- Ge$_{3}$Pb$_{2}$C$_{3}$ in P3m1, trigonal: r²SCAN (remark: doubtful: it includes the strain energy of another functional's geometry) formation energy per atom 0.42 eV atom⁻¹
- Y$_{2}$ScAlN$_{4}$ in R3m, rhombohedral, R3m-type order, 10% pairs of dissimilar atoms: rev-vdW-DF2 (remark: doubtful: it includes the strain energy of another functional's geometry) formation energy per atom -1.68 eV atom⁻¹
- Ho$_{2}$La$_{5}$Mn$_{4}$C$_{9}$ in C2/m, monoclinic: GGA-PBE formation energy per atom -0.24 eV atom⁻¹
- Na2PtO6 in R-3: GGA-PBE formation energy per atom -0.59 eV atom⁻¹
- Mo4S3Se4Te in Cm: r2SCAN+D3(BJ) formation energy per atom -0.79 eV atom⁻¹
- Ga$_{2}$Sb$_{3}$N$_{4}$As in Imm2, orthorhombic: MACE-MPA-0 (machine-learned potential) formation energy per atom 0.16 eV atom⁻¹
- MoSeTe in P$\bar{6}$m2, hexagonal, P$\bar{6}$m2-type order, 7% pairs of dissimilar atoms: MACE-MPA-0 (machine-learned potential) (remark: doubtful: it includes the strain energy of another functional's geometry) formation energy per atom -0.45 eV atom⁻¹
- KMgLaH6 in P3m1: r²SCAN formation energy per atom -0.44 eV atom⁻¹
- CaCu5-type LaNi$_{5}$: GGA-PBEsol formation energy per atom -0.27 eV atom⁻¹; vs expt.: formation enthalpy -159 kJ/mol, or -0.275 eV/atom (298 K, aluminium solution calorimetry)
- GeSiCSn in R3m: PET-OMAD-S (machine-learned potential) (remark: doubtful: it includes the strain energy of another functional's geometry) formation energy per atom 0.22 eV atom⁻¹
- W2ReO9 in P4/mmm: LAK (remark: doubtful: it includes the strain energy of another functional's geometry) formation energy per atom -2.14 eV atom⁻¹
- WS$_{3}$ in P4/nmm, tetragonal: r²SCAN (remark: doubtful: it includes the strain energy of another functional's geometry) formation energy per atom -0.11 eV atom⁻¹
- HfCrTiN$_{3}$ in Imm2, orthorhombic: GGA-PBE (remark: doubtful: it includes the strain energy of another functional's geometry) formation energy per atom -1.42 eV atom⁻¹
- cubic perovskite YAlO$_{3}$: DFT-LDA (remark: doubtful: it includes the strain energy of another functional's geometry) formation energy per atom -3.61 eV atom⁻¹; vs expt.: YAlO3 (perovskite, Pnma): formation enthalpy -1813.4 kJ/mol (298 K)
- CuZnSn$_{2}$O$_{6}$ in R3, rhombohedral: PBEsol+D3(BJ) (remark: doubtful: it includes the strain energy of another functional's geometry) formation energy per atom -1.40 eV atom⁻¹
- HfTaO$_{4}$ in P$\bar{4}$m2, tetragonal: GGA-PBE (remark: doubtful: it includes the strain energy of another functional's geometry) formation energy per atom -2.94 eV atom⁻¹
- Ti2RuCu in P4/mmm: MACE-MPA-0 (machine-learned potential) formation energy per atom -0.39 eV atom⁻¹
- alpha-Si$_{3}$N$_{4}$: PBE+D2 (remark: doubtful: it includes the strain energy of another functional's geometry) formation energy per atom -1.19 eV atom⁻¹; vs expt.: formation enthalpy -828.9 kJ/mol (α)
- NiAs-type TiTe: r²SCAN (remark: doubtful: it includes the strain energy of another functional's geometry) formation energy per atom -0.69 eV atom⁻¹
- In3Te2S in I4/mmm: r²SCAN formation energy per atom -0.41 eV atom⁻¹
- FeB in I41/amd: GGA-PBE formation energy per atom -0.38 eV atom⁻¹; vs expt.: FeB (Pnma): formation enthalpy -71.13 kJ/mol (298 K)
- TaW6 in Fmmm: GGA-PBE formation energy per atom -0.04 eV atom⁻¹
- rammelsbergite (NiAs2) in Pnnm: r²SCAN (remark: doubtful: it includes the strain energy of another functional's geometry) formation energy per atom -0.28 eV atom⁻¹
- Sb$_{6}$AlP$_{4}$As$_{3}$ in R3m, rhombohedral: MACE-MPA-0 (machine-learned potential) formation energy per atom 0.03 eV atom⁻¹
- NiAs in Cmc21: revPBE (remark: doubtful) formation energy per atom -0.18 eV atom⁻¹; vs expt.: NiAs (hexagonal, P63/mmc): formation enthalpy -72 kJ/mol (298 K)
- Au3Ag4In5 in P3m1: DFT-LDA (remark: doubtful: it includes the strain energy of another functional's geometry) formation energy per atom 0.05 eV atom⁻¹
- Ba$_{2}$SnPbO$_{6}$ in P4/mmm, tetragonal: GGA-PBEsol formation energy per atom -2.02 eV atom⁻¹
- Hg$_{4}$Se$_{3}$Te in P3m1, trigonal: DFT-LDA formation energy per atom -0.17 eV atom⁻¹
- Li2Y in Fd-3m: GGA-PBEsol formation energy per atom 0.12 eV atom⁻¹
- WMoS$_{3}$Te in P3m1, trigonal: DFT-LDA formation energy per atom -0.80 eV atom⁻¹
- LiIn in Pm$\bar{3}$m, cubic: optB88-vdW formation energy per atom -0.30 eV atom⁻¹
- Hf$_{3}$GeO$_{8}$ in P4/mmm, tetragonal: r²SCAN formation energy per atom -3.00 eV atom⁻¹